Compound & Space group & Functional & Electron band mass [m0] \\
\hline
AsBaGaO & P63mc, No. 186 & r2SCAN meta-GGA & 0.12 \\